{"compound": "ordered Cd₀.₅Zn₀.₅O(010) slab", "space_group": "Cmc2₁", "system": "d_slab = 12.6 Å", "method": "HSEsol", "remark": "doubtful: this k-mesh is coarse for a metal", "ionization energy [eV]": 6.15}
{"compound": "TiSiO₄(001) slab", "space_group": "P2₁/c", "system": "d_slab = 9.5 Å", "method": "PBEsol", "ionization energy [eV]": 6.41}
{"compound": "WTi₂VO₈(100) slab", "space_group": "Cmmm", "system": "d_slab = 9.8 Å", "method": "HSE06", "remark": "not the ground state", "ionization energy [eV]": 5.84}
{"compound": "AgAlO₂(110) slab", "space_group": "I-42d", "system": "d_slab = 10.5 Å", "method": "r²SCAN", "ionization energy [eV]": 6.11}